DFT results

Task: estimate the r2SCAN+SOC result for L12 GaFe₃ (No. 221) (sheared by +3% between the [001] and [110] axes).
Answer: net moment 1.82 μB per atom

Q: What does WC give for trigonal TlKS (No. 156)?
A: The mean electron mass is 0.29 electron masses.

Task: estimate the r2SCAN result for cubic AlPt₃ (No. 221) ((110)-plane biaxial strain: -1.6%).
Answer: volume 14.5 Å³ per atom

Q: What does r2SCAN-L give for Ta2CO (P4/mmm) (on the lattice of Zr2CO)?
A: The density of states within about 0.2 eV of the Fermi level is 0.579 states/eV per atom and the mean Fermi velocity is 5.610 10⁵ m/s.